With anisotropic Eliashberg theory in PBEsol, we obtain for MgPd$_3$H in #221 a superconducting transition temperature from anisotropic Eliashberg theory of 5.7 K. Calculations on LaMgCu in P-62m with anisotropic Eliashberg theory in PBEsol yield a superconducting transition temperature from anisotropic Eliashberg theory of 3.1 K. Calculations on BaAuSi in #198 with anisotropic Eliashberg theory in PBEsol yield a superconducting transition temperature from anisotropic Eliashberg theory of 0.0 K. With anisotropic Eliashberg theory in PBEsol, we obtain for NaLiAgSn in #216 a superconducting transition temperature from anisotropic Eliashberg theory of 0.0 K. Calculations on H-phase Ti$_2$AlN with anisotropic Eliashberg theory in PBEsol yield a superconducting transition temperature from anisotropic Eliashberg theory of 0.0 K. With anisotropic Eliashberg theory in PBEsol, we obtain for MgNb$_2$MoH$_4$ in #123 a superconducting transition temperature from anisotropic Eliashberg theory of 2.1 K. With anisotropic Eliashberg theory in PBEsol, we obtain for Ag$_4$AlO$_2$ in #166 a superconducting transition temperature from anisotropic Eliashberg theory of 0.0 K. Calculations on LiCuAl$_2$ in #225 with anisotropic Eliashberg theory in PBEsol yield a superconducting transition temperature from anisotropic Eliashberg theory of 0.0 K.